electron-impact dissociative attachment of CH2FCl gas forming CHFCl and H⁻ was studied in ωB97M-V//ωB97X-D3(BJ) (remark: not checked against measurements), where its thermochemical threshold energy at 0 K equals 3.42 eV.
the gas-phase EI fragmentation pathway MnI(CO) + e⁻ → [MnI]⁺ + CO + 2e⁻ was studied in PBE0-D3(BJ)//ωB97X-D3(BJ) (remark: not checked against measurements), where its thermochemical threshold energy at 0 K equals 8.32 eV.
the gas-phase dissociative electron attachment e⁻ + WOCl4(NHMe2) → WOCl3(NHMe2) + Cl⁻ was studied in ωB97M-V//ωB97X-D3(BJ) (remark: not checked against measurements), where its thermochemical threshold energy at 0 K equals -1.40 eV.
the gas-phase dissociative ionization e⁻ + ReO(OMe) → ReO⁺ + OCH3 + 2 e⁻ was studied in r²SCAN-D4//ωB97X-D3(BJ) (remark: not checked against measurements; a ground state's spin is unsure), where its thermochemical threshold energy at 0 K equals 13.00 eV.
Within B2GP-PLYP-D3(BJ)//ωB97X-D3(BJ), the gas-phase ion-pair formation e⁻ + TiCl2(OEt) → TiCl(OEt)⁺ + Cl⁻ + e⁻ (remark: not checked against measurements) is found to have a thermochemical threshold energy at 0 K of 8.24 eV.
Within ωB97M-V//ωB97X-D3(BJ), the gas-phase dissociative ionization e⁻ + SeH(NMe2) → SeH + NMe2⁺ + 2 e⁻ (remark: not checked against measurements; a ground state's spin is unsure; the ion is taken intact, though it has a lower isomer) is found to have a thermochemical threshold energy at 0 K of 10.79 eV.
Within PBE0-D3(BJ)//ωB97X-D3(BJ), dissociative electron ionisation of an isolated MnO2F molecule into MnO2⁺, atomic fluorine and 2 outgoing electrons (remark: not checked against measurements; the double hybrid and the other functionals disagree; a ground state's spin is unsure) is found to have a thermochemical threshold energy at 0 K of 14.51 eV.
Within B2GP-PLYP-D3(BJ)//ωB97X-D3(BJ), the gas-phase dissociative ionization e⁻ + SiF3(StBu) → SiF3 + StBu⁺ (rearranged) + 2 e⁻ (remark: not checked against measurements) is found to have a thermochemical threshold energy at 0 K of 10.36 eV.